DFT results

Formula, Space group, Case, Functional, Remark, Result
intermetallic Mo2Cu, No. 139, same cell size and shape as Mo2Al, TPSS, -, average DOS within approximately ±0.2 eV of the Fermi level 1.055 states/eV per atom; mean magnitude of the group velocity on the Fermi surface 2.958 10⁵ m/s
cubic Laves phase HfNi2, -, -, WC, -, average DOS within approximately ±0.2 eV of the Fermi level 0.648 states/eV per atom
intermetallic MgYIr2Ga2, No. 164, -, DFT-PBEsol, -, average DOS within approximately ±0.2 eV of the Fermi level 0.298 states/eV per atom; modulus of rigidity (Hill average) 58.38 GPa; E_VRH 150.4 GPa; stiffness matrix element C11 247.5 GPa; stiffness matrix element C12 105.9 GPa; stiffness matrix element C13 74.44 GPa
As3CuGe2, No. 44, -, DFT-PBEsol, -, average DOS within approximately ±0.2 eV of the Fermi level 0.117 states/eV per atom; modulus of rigidity (Hill average) 36.60 GPa; E_VRH 93.87 GPa; VRH Poisson's ratio 0.282; polycrystalline longitudinal sound velocity 4.690 km s⁻¹; aggregate shear-wave velocity V_S 2.582 km s⁻¹
scandium hafnium cadmium carbide Sc2HfCdC, No. 123, same cell size and shape as Sc2HfInC, DFT-HSE06, -, average DOS within approximately ±0.2 eV of the Fermi level 0.240 states/eV per atom
intermetallic YAg2In, No. 225, -, DFT-r2SCAN, -, average DOS within approximately ±0.2 eV of the Fermi level 0.326 states/eV per atom; mean magnitude of the group velocity on the Fermi surface 7.681 10⁵ m/s; directionally averaged bare plasma frequency 4.857 eV; directionally averaged resistivity–mean free path product 16.55 10⁻¹⁶ Ω m²
intermetallic LaInAlSn, No. 47, -, DFT-HSE06, doubtful, average DOS within approximately ±0.2 eV of the Fermi level 0.524 states/eV per atom; mean magnitude of the group velocity on the Fermi surface 5.853 10⁵ m/s
intermetallic Fe2CuAl3, No. 123, -, DFT-r2SCAN, -, average DOS within approximately ±0.2 eV of the Fermi level 0.682 states/eV per atom
V2MoCr, F-43m, "+3% biaxial strain in the (001) plane, other dimensions held", DFT (LDA), -, average DOS within approximately ±0.2 eV of the Fermi level 0.898 states/eV per atom; mean magnitude of the group velocity on the Fermi surface 4.823 10⁵ m/s; E_strained − E_unstrained 39.20 meV per atom; average in-plane stress (tensile positive) 15.45 GPa
intermetallic MgPt2In, No. 123, same cell size and shape as MgNi2In, vdW-DF-cx, -, average DOS within approximately ±0.2 eV of the Fermi level 0.364 states/eV per atom; mean magnitude of the group velocity on the Fermi surface 8.147 10⁵ m/s
As2B3In2Sb3, No. 160, -, DFT-r2SCAN, -, average DOS within approximately ±0.2 eV of the Fermi level 0.172 states/eV per atom
HfNbN2, P-3m1, on the lattice of HfZrN2, LDA (VWN), -, average DOS within approximately ±0.2 eV of the Fermi level 0.254 states/eV per atom
ZrCuSi2, P4/nmm, -, DFT-PBEsol, -, average DOS within approximately ±0.2 eV of the Fermi level 0.424 states/eV per atom
Z-phase CrNTa, -, ε_biax = +1.5% in the (001) plane, DFT-r2SCAN, -, average DOS within approximately ±0.2 eV of the Fermi level 0.368 states/eV per atom; E_strained − E_unstrained 12.15 meV per atom; average in-plane stress (tensile positive) 11.19 GPa
vanadium phosphide VP4, No. 15, ε_biax = -2.4% in the (100) plane, DFT (LDA), -, average DOS within approximately ±0.2 eV of the Fermi level 0.447 states/eV per atom; E_strained − E_unstrained 14.36 meV per atom; average in-plane stress (tensile positive) -6.598 GPa
intermetallic Pt5Cd, No. 123, -, LDA+SOC, -, average DOS within approximately ±0.2 eV of the Fermi level 1.183 states/eV per atom
intermetallic BaSrPdAg, No. 38, ε_biax = +1% in the (001) plane, r²SCAN+SOC, -, average DOS within approximately ±0.2 eV of the Fermi level 0.503 states/eV per atom; mean magnitude of the group velocity on the Fermi surface 4.986 10⁵ m/s; E_strained − E_unstrained 0.963 meV per atom; average in-plane stress (tensile positive) 0.495 GPa
intermetallic BaMgAg, No. 129, -, r²SCAN+rVV10, "doubtful: the average over energy may be far from the value at the Fermi level itself, and can even change the other way", average DOS within approximately ±0.2 eV of the Fermi level 0.790 states/eV per atom
intermetallic W5Al, No. 123, same cell size and shape as Cr5Al, DFT-PBEsol, -, average DOS within approximately ±0.2 eV of the Fermi level 0.606 states/eV per atom
intermetallic TaCu2Al, No. 123, -, SG4, -, average DOS within approximately ±0.2 eV of the Fermi level 0.696 states/eV per atom; mean magnitude of the group velocity on the Fermi surface 3.534 10⁵ m/s
LuTiAl6, P-6m2, -, DFT-PBEsol, -, average DOS within approximately ±0.2 eV of the Fermi level 0.507 states/eV per atom; modulus of rigidity (Hill average) 58.78 GPa; E_VRH 146.2 GPa; stiffness matrix element C11 168.2 GPa; stiffness matrix element C12 51.53 GPa; stiffness matrix element C13 65.29 GPa
intermetallic MnCoNiMg, No. 216, -, r²SCAN+rVV10, -, average DOS within approximately ±0.2 eV of the Fermi level 0.739 states/eV per atom; mean magnitude of the group velocity on the Fermi surface 2.470 10⁵ m/s; spin polarisation of the electronic states near the Fermi level -30.12 %; largest single-site spin moment (m_max) 3.401 μ_B
Zr2Mo2CN, P2/m, -, DFT (LDA), -, average DOS within approximately ±0.2 eV of the Fermi level 0.442 states/eV per atom
TaVGa2, Amm2, -, DFT-r2SCAN, -, average DOS within approximately ±0.2 eV of the Fermi level 0.315 states/eV per atom; mean magnitude of the group velocity on the Fermi surface 3.648 10⁵ m/s